| Crystal | System | Theory | Remark | Result |
|---|---|---|---|---|
| interstitial F in amorphous InGaZnO4 (cooled at 3 K/ps) | mean over 3 sites with 1 In + 1 Ga around the defect's anion, Fermi level at the conduction band minimum, against ½F2 | HSE06 | a learned potential made the glass; not checked against measurements | formation energy (charge -1) -3.23 eV |
| amorphous SiO2 with 4.1 F per nm² | reaction SiMe3(NMe2) → SiMe3* + NMe2* (opening one of the surface's Si-O bonds; SiMe3(NMe2) = (dimethylamino)trimethylsilane), 1.45 nm² cell, gas at 10 Pa | transition-state theory on HSE06-D3(BJ)//r²SCAN+rVV10 | r2SCAN+rVV10 missed its lab check on sticking probabilities; an unconfirmed saddle; one patch of a glass that a learned potential made; the slab has a lower form; with estimated vibrations | log10 of the net rate per site in s⁻¹, ignoring competing reactions (150 °C) -9.4; log10 of the net rate per site in s⁻¹, ignoring competing reactions (250 °C) -8.2; log10 of the net rate per site in s⁻¹, ignoring competing reactions (350 °C) -7.5; log10 of the net rate per site in s⁻¹, ignoring competing reactions (450 °C) -7.0 |
| a free-standing (100) film of 6 cation layers cut from antipolar orthorhombic (Pbca) HfO2 | indexed on a 10.0 × 5.2 × 5.0 Å cell, with 2 H2O taken up on each face per 26 Å² cell | r²SCAN+rVV10 | not checked against measurements | effective coordination number in cation layer 1 (counted from the surface, mean of both faces) 6.8; effective coordination number in cation layer 2 (counted from the surface, mean of both faces) 6.9; effective coordination number in cation layer 3 (counted from the surface, mean of both faces) 6.9 |
| Si(111), with one CH3 on each top Si atom | recoil ejection of Si(CH3) from the surface, single trajectory, recoil energy 8.971 eV, whole Si(CH3) group kicked along the outward surface normal, 3 Si–Si bonds to the surface, group's Si atom 2.30 Å below the topmost atom, 1.15 nm² cell, 0 K | r²SCAN molecular dynamics | - | rise of the Si(CH3) (at 120.76 fs) 3.51 Å; rise of the Si(CH3) (at 152.26 fs) 4.02 Å |